Compound, Space group, Functional, Result
MoPt12Cu3, P4/mmm, r2SCAN, minimum Pt–Cu interatomic distance 2.71 angstrom; shortest Pt–Pt distance 2.73 angstrom; minimum Mo–Pt interatomic distance 2.75 angstrom
K5Cl4F, I4/mmm, r²SCAN+rVV10, ab-plane hole mass 2.3 mₑ
MnFe2(PO4)3, C2/c, HSE06, magnitude of the largest Fe magnetic moment within atomic spheres 4.01 μB; magnitude of the largest Mn magnetic moment within atomic spheres 3.48 μB; magnitude of the largest O magnetic moment within atomic spheres 0.10 μB
CsK4Hg3F12, Im-3, r2SCAN, on-site magnetic moment m_Hg 0.11 μB; on-site magnetic moment m_F 0.06 μB
Li4Sn3S8, R-3m, HSE06, computed Eg 1.91 eV
C12H10Br2HgN2, P-1, r²SCAN+rVV10, average partial charge on nitrogen by Bader partitioning -1.31 e; average partial charge on hydrogen by Bader partitioning 0.09 e; average partial charge on mercury by Bader partitioning 0.81 e; average partial charge on carbon by Bader partitioning 0.16 e; average partial charge on bromine by Bader partitioning -0.51 e
V3ZnC, Cmcm, r2SCAN, d(log moment)/d(log volume) 18.6; modulus of hydrostatic compression 178 GPa
VNi14Cu, P4/mmm, r2SCAN, cell volume per atom 10.7 Å³ per atom
Ca2Cu2As3, Cmcm, r2SCAN, "absorption cross section per particle volume (C_abs/V) for a small sphere immersed in water, 400 to 700 nm 8.2 μm²/μm³; absorption cross section per particle volume (C_abs/V) for a small sphere immersed in water, 700 to 1350 nm 13 μm²/μm³"
CaYMg, I4mm, r2SCAN, mean combined spin moment of each Y atom and the polarization it induces 0.51 μB
MgPt2Au, I4/mmm, r2SCAN, bandgap calculated with spin–orbit coupling (SOC) 0.00 eV
Mn2Al5Ge5, Cmcm, r2SCAN, cell volume per atom 16.4 Å³ per atom
C18H20N8O2Pt, P-1, r²SCAN+rVV10, mh* (∥ a) 1.6 mₑ
Ti2AgZn, P4mm, r2SCAN, minimum Ag–Zn interatomic distance 2.72 angstrom; minimum Ti–Zn interatomic distance 2.80 angstrom; shortest Ti–Ti distance 2.82 angstrom
Ba2Hg3Pd7O14, C2/m, r2SCAN, n(O 2p) per atom summed over filled states 4.9; EF-referenced center of mass of the occupied O 2p partial DOS -4.13 eV
C6H20N2O8P2, P2_1/c, r²SCAN+rVV10, P-site Vzz -3.79 ×10²¹ V/m²; EFG asymmetry parameter η at the P site 0.82; N-site Vzz 2.07 ×10²¹ V/m²; EFG asymmetry parameter η at the N site 0.29; magnitude of CQ(N) 1.02 MHz; highest-frequency N NQR line 0.842 MHz
YIrAl4Ge2, R-3m, r2SCAN, bandgap calculated with spin–orbit coupling (SOC) 0.00 eV
CsSmS2, R-3m, r²SCAN+rVV10, Cs-site Vzz -16.3 ×10²¹ V/m²; EFG asymmetry parameter η at the Cs site 0.00; magnitude of CQ(Cs) 1.35 MHz; highest-frequency Cs NQR line 0.289 MHz; S-site Vzz -0.09 ×10²¹ V/m²; EFG asymmetry parameter η at the S site 0.00
ZrSiTe4, Cmc2_1, HSE06, computed Eg 0.81 eV
InGa4Bi, F-43m, r2SCAN, n(In 5s) per atom summed over filled states 1.4; EF-referenced center of mass of the occupied In 5s partial DOS -4.06 eV; n(In 5p) per atom summed over filled states 1.5; n(Ga 4s) per atom summed over filled states 1.3; EF-referenced center of mass of the occupied Ga 4s partial DOS -5.20 eV; n(Ga 4p) per atom summed over filled states 1.8
La2NiRh3Sb4, P-4m2, r2SCAN, reflectivity at 450 nm 38 %; reflectivity at 550 nm 42 %; reflectivity at 633 nm 43 %; reflectivity at 650 nm 43 %
TiTa4Fe5, P4/mmm, r2SCAN, minimum Ta–Fe interatomic distance 2.62 angstrom; minimum Ti–Fe interatomic distance 2.62 angstrom
Ag8Sb5As3S16, P1, r2SCAN, electron effective mass 0.71 mₑ
La6Zn5Al, Cmmm, r2SCAN, 5d-projected local density of states at the Fermi level per eV per lanthanum atom 1.41; 4f-projected local density of states at the Fermi level per eV per lanthanum atom 0.15; 3d-projected local density of states at the Fermi level per eV per zinc atom 0.018; 3p-projected local density of states at the Fermi level per eV per aluminum atom 0.67
La2Au4Ge3Sb, P-4m2, r2SCAN, density of states at the Fermi level with spin-orbit coupling 0.43 per eV per atom
C5H5BF3NO, P-1, r²SCAN+rVV10, magnitude of CQ(O) 7.31 MHz; highest-frequency O NQR line 2.04 MHz; N-site Vzz -4.33 ×10²¹ V/m²; EFG asymmetry parameter η at the N site 0.41; magnitude of CQ(N) 2.14 MHz; highest-frequency N NQR line 1.82 MHz
UGeI6, C2/m, HSE06, computed Eg 2.02 eV
Ag2PbAuBr8, P2/m, r²SCAN+rVV10, n(Ag 4d) per atom summed over filled states 9.7; EF-referenced center of mass of the occupied Ag 4d partial DOS -3.24 eV; n(Pb 6s) per atom summed over filled states 2.0; EF-referenced center of mass of the occupied Pb 6s partial DOS -7.17 eV; n(Pb 6p) per atom summed over filled states 1.4; n(Au 5d) per atom summed over filled states 9.2
Ca2Pt2Zn15, R-3m, r2SCAN, n(Pt 5d) per atom summed over filled states 9.4; EF-referenced center of mass of the occupied Pt 5d partial DOS -3.28 eV; n(Zn 3d) per atom summed over filled states 10; EF-referenced center of mass of the occupied Zn 3d partial DOS -7.74 eV
ordered Pd2Sn0.5Ge0.5, Pnma, r2SCAN, cell volume per atom 16.1 Å³ per atom
Nb2MoGa2, P4/mbm, r2SCAN, lightness (L*) 77; redness (a*) 2; colour coordinate b* 0.00; metric chroma C*ab 2
HgPdBr6, C2/m, r²SCAN+rVV10, hole density-of-states effective mass 5.3 mₑ; 300 K effective density of valence-band states NV 3.1e+20 cm⁻³; energy separation ΔE to the next valence band 0.00 eV